First-principles data

We ran GGA-PBEsol on Y₂Co₃Al [#166] and found that its ΔE_f is -0.3 eV atom⁻¹.
When Ca4ZnO5 [I4] (+5.4% shear strain between [001] and [110]) is calculated with MACE-MPA-0+D3(BJ) (machine-learned potential) (remark: without LO-TO splitting), the highest-frequency Γ mode without LO–TO splitting is 441 cm⁻¹.
We ran r²SCAN on Al₃PAsSb [#156] (+2.4% (112̄0) biaxial strain) and found that its volume is 25 Å^3/atom.
When CsCdInBr2Cl4 [C2] is calculated with r2SCAN+D4+SOC, the theoretical bandgap is 3.8 eV.
We ran HSE on Na2PdPtP2S8 [Fmmm] and found that its isotropic aggregate V_P is 3.364 km/s, its v_t (polycrystal) is 1.894 km/s and its θ_D from elastic constants is 215.9 K.
We ran GGA-PBEsol on Ni2Fe3 [Immm] and found that its K_0 is 189 GPa. Measurements on Fe0.60Ni0.40 (alloy, Fm-3m) find a bulk modulus of 129 GPa (paramagnetic-state modulus).
We ran GGA-PBEsol on NaPbTlBr₆ [#149] (remark: without LO-TO splitting) and found that its highest-frequency Γ mode without LO–TO splitting is 142 cm⁻¹.
When Ti5CrSe6 [P-31m] is calculated with MACE-MPA-0 (machine-learned potential), the K_0 is 93 GPa.